CCSD(T)//ωB97X-D3(BJ) run on the gas-phase dissociative electron attachment e⁻ + WCl2 → WCl + Cl⁻ (remark: not checked against measurements; a ground state's spin is unsure) finished: thermochemical threshold at 0 K = 0.96 eV